## amorphous In-Ga-O with In:Ga = 1:1, O atom (bonded to 1 In and 2 Ga; 3.03 Å from the defect) at interstitial H (charge -1; as H on metal; nearest metals Ga at 1.7 Å, In at 2.0 Å, Ga at 2.7 Å, In at 3.3 Å and In at 3.3 Å)
HSE06 on r2SCAN geometries results
remark: such values missed their lab check; a learned potential made the glass; usually not the lowest form at this charge
quadrupole coupling C_Q of ¹⁷O: 5.78 MHz

## InGaZnO4 (amorphous, quench rate = 270 K/ps), O atom (bonded to 2 In and 1 Ga at 1.82 to 2.18 Å) (the higher in coupling of 2 such), defect-free, quenched sample 3
r2SCAN with semicore states results
remark: such values missed their lab check; a learned potential made the glass
quadrupole coupling C_Q of ¹⁷O: 5.35 MHz